Calculated properties

Li3ScAs2 (P-3m1)
functional: SevenNet-l3i5 (machine-learned potential)
lowest ω_opt(Γ) (< 0 if imaginary): 110.1 1/cm

AgNCO (Pm)
functional: SOGGA
computed VBM–CBM gap: 1.7 eV

cubic K3SbO4 (P-43n), -4.5% biaxial strain in the (001) plane, other dimensions held
functional: BLYP+D3
computed VBM–CBM gap: 3.0 eV

La5Ag4Sn (P4/mmm), on the lattice of La5Ag4Al
functional: GGA-PBEsol
N(E) within ~0.2 eV of EF: 1.062 states/eV per atom